formula, space group, functional, result
Hf2CSn, #160, DFT-r2SCAN, "mean density of states in a window of roughly ±0.2 eV centred on EF 0.331 states/eV per atom; mean magnitude of the group velocity on the Fermi surface 6.721 10⁵ m/s; ħω_p (directional average) 5.257 eV; Drude plasma frequency for light polarized in the basal plane 6.061 eV; c-axis unscreened plasma energy 3.074 eV; product of resistivity and electron mean free path, averaged over directions 14.72 10⁻¹⁶ Ω m²"
LaCO3F, #189, DFT-r2SCAN, cell length a 7.255 Å; c lattice constant 4.922 Å; density 4.838 g/cm3; mean nearest-neighbor separation 1.654 Å; shortest bond length from F to its first coordination sphere 2.373 Å; distance from fluorine to the furthest atom in its first coordination sphere 2.646 Å